DFT results

Q: What does MACE-MPA-0+D3(BJ) (machine-learned potential) give for SrCaCd4O6 (space group C2, #5)?
A: The shear sound speed (polycrystalline) is 2.686 km s⁻¹ and the θD^el is 372.1 K.

Task: estimate the DFT-r2SCAN result for Cu2Au2SnPbO4 (space group C2).
Answer: shear sound speed (polycrystalline) 1.420 km s⁻¹ and θD^el 189.3 K

Q: What does PET-OMat-S (machine-learned potential) give for Sc3CoNiPt (space group I4/mmm, #139)?
A: The shear sound speed (polycrystalline) is 2.258 km s⁻¹ and the θD^el is 297.3 K.

Q: What does DFT-PBEsol give for RaMg2SeS2 (space group Immm, #71)?
A: The shear sound speed (polycrystalline) is 2.477 km s⁻¹ and the θD^el is 283.2 K.